r²SCAN+rVV10 predicts that Ge4I3Br5 (space group No. 8) has a volume of 32.2 Å³ per atom.
r2SCAN gives Fe2CoIr6 (space group P-31m) a density of 18.09 g/cm³, a mean distance to the nearest neighbour of 2.601 Å, a lattice constant a of 4.663 Å, a lattice constant c of 6.454 Å, a mean distance from Fe to its 12 nearest neighbours of 2.648 Å and a mean distance from Co to its 12 nearest neighbours of 2.646 Å.
PET-MAD-S 1.6+D3(BJ) (machine-learned potential) predicts that Al3GaS4F4 (space group No. 156) has a volume of 18.8 Å³ per atom.
rSCAN predicts that ScSbTe (space group P4/nmm) has a density of states within about 0.2 eV of the Fermi level of 0.474 states/eV per atom.
MACE-MPA-0 (machine-learned potential) gives InB4N3As2 (space group No. 160) (remark: doubtful: it relaxed to a cell whose proportions differ from the given one's by over 8%; without LO-TO splitting) a highest zone-center phonon frequency of 1019 cm⁻¹.
rev-vdW-DF2 gives AlBN2 (space group No. 6) (at 10 GPa) (remark: without LO-TO splitting) a highest zone-center phonon frequency of 960 cm⁻¹.
r2SCAN predicts that MgO (space group No. 156) has a density of 2.824 g/cm³, a mean distance to the nearest neighbour of 1.973 Å, a lattice constant a of 3.256 Å, a lattice constant c of 15.48 Å and a mean distance from the Mg site to its 4 nearest neighbours of 1.975 Å. In experiments on MgO (magnesia, Fm-3m), the density is 3.58 g/cm³.
MACE-MPA-0 (machine-learned potential) gives HfNb3C2N2 (space group No. 156) a shear modulus (Hill average) of 113.3 GPa, a Young's modulus (Hill average) of 295.5 GPa, an elastic constant C11 of 396.8 GPa, an elastic constant C12 of 153.0 GPa, an elastic constant C13 of 175.1 GPa and an elastic constant C33 of 472.4 GPa.
PET-OMAD-S (machine-learned potential) gives MgSnP2 (space group No. 122) a highest zone-centre vibration of the computed cell of 357.0 cm⁻¹.
HSE06 predicts that MgZn5S2Te4 (space group Cm) has a formation energy of -0.79 eV per atom.
PET-OMAD-S (machine-learned potential) predicts that Ta3Ga2 (space group No. 127) (remark: without LO-TO splitting) has a highest zone-center phonon frequency of 305 cm⁻¹.
r²SCAN+D3(BJ)-ATM+SOC predicts that In2Al2GaP4As (space group No. 44) has a calculated band gap of 1.65 eV.